DFT results

isolated neutral Cu–Ru atom pair, lowest electronic state found, spin-unrestricted
functional: scalar-relativistic Hartree-Fock
remark: unlike r2SCAN's
N_α − N_β at R = 1.5 Å: 3

gaseous HfCl(OMe)2⁻, anion of: chlorodimethoxohafnium
functional: ωB97M-V//ωB97X-D3(BJ)
multiplicity of the most stable spin state: 1

amorphous oxide with a metal composition of In:Ga:Zn = 2:1:2, O atom (neighbours Ga at 1.88 Å (which has 4 O), Zn at 1.95 Å (3 O), Zn at 2.23 Å (4 O), In at 2.23 Å (6 O); 2.42 Å from the defect) at an O vacancy (charge +1; the missing O was bonded to 2 In and 2 Zn; nearest metals Zn at 1.8 Å, Zn at 1.9 Å, In at 2.2 Å, In at 2.6 Å and Ga at 3.3 Å)
functional: LAK on r²SCAN geometries
remark: not checked against measurements; a learned potential made the glass; it may ionize in a larger cell; this form is never the stable one in HSE06
¹⁷O isotropic hyperfine coupling constant: -51.7 MHz
¹⁷O hyperfine tensor eigenvalue closest to zero: -43.7 MHz
intermediate-magnitude principal value of the ¹⁷O hyperfine tensor: -43.9 MHz
¹⁷O hyperfine principal value (largest in magnitude): -67.6 MHz

aqueous cleavage of the Hf-O bond of Hf(OH)3-OZr(OH)3 (a cluster model of doped or mixed HfO2) by water, 3 further explicit waters, in pure water, hydrolysis
functional: r²SCAN-D4/SMD//B3LYP-D4
remark: this method missed its lab check; the metal has fewer neighbors than in many solids, so may react far more easily than its film; the metal may hold too few waters; ωB97M-V's barriers on metals are below measured ones; forms with a further bridge, which can be much lower, were left out
Gibbs free energy barrier at 25 °C (largest rise from the reactants or any preceding minimum): 49.6 kJ/mol
log10 k (Eyring, per bond, k in s⁻¹, 25 °C, pure water): 4.1

HI(ads) + O(ads) → OH(ads) + I(ads) on Si-terminated TaSi2(10-12)
functional: harmonic transition-state theory on RPBE//rev-vdW-DF2
remark: the surface itself rearranges
200 °C forward rate constant per site at unit coverages, log10(k/s⁻¹): 10.7
300 °C forward rate constant per site at unit coverages, log10(k/s⁻¹): 11.0
400 °C forward rate constant per site at unit coverages, log10(k/s⁻¹): 11.2
common logarithm of the rate constant of the back reaction in s⁻¹ per site, at 300 °C and unit coverages: 6.9

pristine W(110), reaction Mo(CO)6 → Mo(CO)5* + CO* at a full inhibitor layer of 1,3-dimethylimidazol-2-ylidene (bound by IMe → C5H7N2* + ½ H2; 3.4 per nm²), 1.48 nm² cell
functional: r²SCAN+rVV10
remark: not checked against measurements; other bonds change too; the top may be a constrained point on the way into the layer
apparent activation energy relative to the separated reactants: -0.44 eV
E_TS(inhibited) − E_TS(uninhibited), each at its best site: 5.16 eV

surface reaction SiF4_ads → SiF3_ads + F_ads on NiSi(010) terminated by both Ni and Si atoms (axis convention b < a < c)
functional: optB88-vdW//rev-vdW-DF2
remark: not checked against measurements
energy of reaction with all species adsorbed separately: -0.74 eV

ZrSi (No. 63), paired Zr and Si vacancies
functional: RPBE
remark: the same calculation in r2SCAN missed its lab check on diffusion in compounds; a lower path may exist
migration energy E_m (∥ b): 2.75 eV
activation energy for diffusion along b (formation + migration), stoichiometric crystal at 300 °C: 6.35 eV

hydroxylated SiO2(101) in the α-cristobalite phase with 4.9 single (Q³) silanol sites per nm², butanethiol adsorbed, 1.63 nm² cell
functional: optB88-vdW//r²SCAN+rVV10
remark: not checked against measurements
molecular ΔE_ads (negative for binding): -0.83 eV

LaIrSi3 (I4mm), r2SCAN structure
functional: PBEsol + Boltzmann transport with a constant mean free path
remark: not checked against measurements
orbital contribution to the transverse MR ratio (3-axis avg., B·λ = 100 T·nm): 0.93 %
orbital contribution to the transverse MR ratio (3-axis avg., B·λ = 1000 T·nm): 32 %
orbital LMR at B × MFP = 100 T nm (mean of three axes): 0.37 %
orbital LMR at B × MFP = 1000 T nm (mean of three axes): 11 %

S-doped puckered SnS monolayer, S on the Sn sublattice, free-standing
functional: HSE06
remark: the same atoms are lower as another defect; an unsure charge correction; such values missed their lab check
(0/2-) level relative to the valence band maximum: 1.10 eV
(0/2-) level's depth below the conduction band minimum: 1.13 eV
ε(0/-2) vs. vacuum: -4.11 eV

bare Mo(110) versus methylated amorphous SiO2 (a model of SiOCH), with 2.8 Si-CH3 and 1.4 OH per nm², initial uptake of tetrakis(dimethylamido)molybdenum with no inhibitor, precursor at 10 Pa
functional: transition-state theory on optB88-vdW//r²SCAN+rVV10 (no better than guessing on published processes)
remark: r2SCAN+rVV10 missed its lab check on sticking probabilities; first steps on ideal surfaces, not a film's selectivity; one patch of a glass that a learned potential made; the slab may have a lower form; this approach missed its lab check on selectivity; uptake on Mo(110) may be too high
base-10 logarithm of the uptake rate on Mo(110) relative to SiOCH at 150 °C: 0.0
base-10 logarithm of the uptake rate on Mo(110) relative to SiOCH at 250 °C: 0.0
base-10 logarithm of the uptake rate on Mo(110) relative to SiOCH at 350 °C: 0.0